GGA-PBEsol predicts that ZnSiO3 (space group C2/m) has a mean bond length between the Si site and its 6 nearest neighbours of 1.811 Å. GGA-PBEsol predicts that NiCoSiS<sub>4</sub> (space group Cm, monoclinic) has a mean bond length between the Si site and its 6 nearest neighbours of 2.303 Å. GGA-PBEsol gives SiZr<sub>2</sub>TiO<sub>8</sub> (space group C2/m, monoclinic) a mean bond length between the Si site and its 6 nearest neighbours of 1.832 Å. GGA-PBEsol gives ordered Si<sub>0.75</sub>Ge<sub>0.25</sub>O<sub>2</sub> (space group Cm, monoclinic) a mean bond length between the Si site and its 6 nearest neighbours of 1.792 Å. GGA-PBE predicts that ordered Sn<sub>0.5</sub>Si<sub>0.5</sub>O<sub>2</sub> (space group P2<sub>1</sub>/c, monoclinic) has a mean bond length between the Si site and its 6 nearest neighbours of 1.838 Å. GGA-PBEsol predicts that Na<sub>6</sub>SiWO<sub>8</sub> (space group P2, monoclinic) has a mean bond length between the Si site and its 6 nearest neighbours of 2.038 Å. r²SCAN gives Ag<sub>3</sub>SiP<sub>7</sub> (space group P2<sub>1</sub>/m, monoclinic) a mean bond length between the Si site and its 6 nearest neighbours of 2.554 Å. GGA-PBEsol gives ordered Sn<sub>0.75</sub>Si<sub>0.25</sub>O<sub>2</sub> (space group P2, monoclinic) a mean bond length between the Si site and its 6 nearest neighbours of 1.831 Å.